Crystal & Space group & Functional & Result \\
\hline
Hf4N3F2 & P-3m1, no. 164 & r2SCAN+D4, with independent particles & film k at 193 nm 0.85; index of refraction of the film at 193 nm 2.13 \\
Ba16ScGa7Nb8O48 & Fm-3m, no. 225 & r2SCAN with the gap of HSE06, with independent particles & film k at 193 nm 1.18; index of refraction of the film at 193 nm 2.13 \\
LiScAu6 & Fm-3m, no. 225 & r2SCAN, with independent particles & film k at 193 nm 1.47; index of refraction of the film at 193 nm 1.25 \\
In7AlSb8 & F-43m & r2SCAN+rVV10 with the gap of HSE06, with independent particles & film k at 193 nm 2.26; index of refraction of the film at 193 nm 0.83 \\
CsTi2SbO6 & P21/m & r2SCAN with the gap of HSE06, with independent particles & film k at 193 nm 1.01; index of refraction of the film at 193 nm 2.07 \\
lead hafnate & R3c, no. 161 & r2SCAN with the gap of HSE06, with independent particles & film k at 193 nm 1.43; index of refraction of the film at 193 nm 3.09 \\
Bi4As3Te & Pm & r2SCAN, with independent particles & film k at 193 nm 1.67; index of refraction of the film at 193 nm 1.02; absorber thickness for OD = 3 at λ = 193 nm 68 nm \\
gadolinium titanium niobate & Pna21, no. 33 & r2SCAN with the gap of HSE06, with independent particles & film k at 193 nm 1.57; index of refraction of the film at 193 nm 2.46 \\
Mg8TiSn7N16 & Pmc21, no. 26 & r2SCAN with the gap of HSE06, with independent particles & film k at 193 nm 1.20; index of refraction of the film at 193 nm 2.37 \\
B2 RuAl & Pm-3m & r2SCAN, with independent particles & film k at 193 nm 0.80; index of refraction of the film at 193 nm 2.29; absorber thickness for OD = 3 at λ = 193 nm 130 nm \\
zinc rhodium oxide & Fd-3m, no. 227 & r2SCAN with the gap of HSE06, with independent particles & film k at 193 nm 0.37; index of refraction of the film at 193 nm 2.98 \\
CaBi2O4 & P1, no. 1 & r2SCAN with the gap of HSE06, with independent particles & film k at 193 nm 1.25; index of refraction of the film at 193 nm 2.24 \\
CaHf3C2N2 & P63/mmc & r2SCAN, with independent particles & film k at 193 nm 1.45; index of refraction of the film at 193 nm 2.43 \\
Ta4C3P & P63/mmc, no. 194 & r2SCAN+rVV10, with independent particles & film k at 193 nm 2.01; index of refraction of the film at 193 nm 2.14 \\
Na3Y2ScS6 & C2/m & r2SCAN with the gap of HSE06, with independent particles & film k at 193 nm 1.20; index of refraction of the film at 193 nm 2.43 \\
cubic indium nitride & - & r2SCAN, with independent particles & film k at 193 nm 1.28; index of refraction of the film at 193 nm 2.05 \\